Calculated properties

exchange reaction IrF₆(g) + Ga(CH₃)₃(g) → Ir(CH₃)F₅(g) + Ga(CH₃)₂F(g) | r²SCAN-D4//ωB97X-D3(BJ) (remark: not checked against measurements; strong spin-orbit coupling is left out) | enthalpy of reaction at 298 K: -117.4 kJ/mol
gaseous Si(SiH3)F, name: fluoro(silyl)silicon | binary-encounter-Bethe (BEB) theory on G0W0 levels//ωB97X-D3(BJ) (remark: not checked against measurements) | electron collisional ionisation rate coefficient in a Maxwellian plasma with kT_e = 2 eV: 4.3e-16 m³/s | electron collisional ionisation rate coefficient in a Maxwellian plasma with kT_e = 3 eV: 2.9e-15 m³/s | electron collisional ionisation rate coefficient in a Maxwellian plasma with kT_e = 5 eV: 1.6e-14 m³/s | electron collisional ionisation rate coefficient in a Maxwellian plasma with kT_e = 10 eV: 7.4e-14 m³/s
wurtzite GaN with Mg on 6.25% of the cation sites and W on 2.08% of the cation sites, stress-free, one quasi-random Ga44Mg3WN48 cell | HSE06 on r²SCAN+rVV10 geometries (remark: this method missed its lab check) | computed electronic band gap (counting any defect levels): 2.60 eV
Ga₇AlAs₈ in F-43m, cubic, aluminum-site manganese, alloy with an ordered atomic arrangement | DD-RSH-CAM | nearest-neighbour Mn–As distance, charge state 0: 2.52 angstrom | distance of the Mn atom from the lattice site, charge 0: 0.03 angstrom | nearest-neighbour Mn–As distance, charge state -1: 2.53 angstrom | distance of the Mn atom from the lattice site, charge -1: 0.03 angstrom
OH-terminated α-cristobalite SiO₂(101) with 4.9 single Si-OH groups per nm², band of the O-H stretch of weakly hydrogen-bonded OH bonded to B (one mode per cell) at the reacting site before the step B-O-H* + Hf(NMe2)4 → B-O-Hf(NMe2)3* + HNMe2 (earlier: BCl3 binds at O-H and loses Cl as HCl, then H2O replaces the grafted group's Cl with OH, releasing HCl (twice)), in-plane cell area of 1.6 nm² | r²SCAN+rVV10 (remark: such values missed their lab check in r2SCAN+rVV10; rough for a hydrogen-bonded group) | anharmonic vibrational frequency in the Morse approximation: 3540 cm⁻¹
sinoite (Si₂N₂O), silicon-site copper, total magnetic moment 4 μB for q = +1 and 3 μB for q = 0 | HSE06 hybrid DFT (remark: such barriers missed their lab check, and real ones can be far lower) | Eb,p (classical, CC diagram, q = 0 before capture): 0.01 eV | hole capture barrier from Marcus theory (initial charge state 0): 0.01 eV
monoclinic Ga₂O₃, gallium-site germanium adjacent to gallium-site iron, lowest formation energy configuration for each q | r2SCAN meta-GGA (remark: the supercell may bias an open shell's anisotropy; not checked against measurements) | lowest diagonal component of the elastic dipole tensor in its principal axes, for charge state +1 and a Fermi level at the valence band edge (positive if it swells the crystal): 0.2 eV | middle eigenvalue of the elastic dipole tensor, charge state +1, EF at the valence band maximum (positive for lattice expansion): 1.1 eV | most positive principal value of the elastic dipole tensor for charge state +1, Fermi level pinned at the VBM (positive for an expansive defect): 1.8 eV
clean Si(100) surface with the p(2×2) buckled-dimer reconstruction, one impact of a neutral 5 eV F atom, 0° off normal, aimed 0.1 Å from the uppermost Si, initial line of flight 0.10 Å from top Si and 1.82 Å from Si at depth 1.4 Å, T_sub = 0 K, depth w.r.t. the uppermost host atom (+ below, − above) | r²SCAN molecular dynamics (remark: one trajectory, not a mean) | distance of the incident particle from the nearest target atom 94.4 fs into the simulation: 3.43 angstrom | distance of the incident particle from the nearest target atom 127.4 fs into the simulation: 2.78 angstrom | distance of the incident particle from the nearest target atom 169.5 fs into the simulation: 1.73 angstrom | distance of the incident particle from the nearest target atom 217.5 fs into the simulation: 1.56 angstrom | distance of the incident particle from the nearest target atom 237.3 fs into the simulation: 1.84 angstrom | distance of the incident particle from the nearest target atom 297.3 fs into the simulation: 1.59 angstrom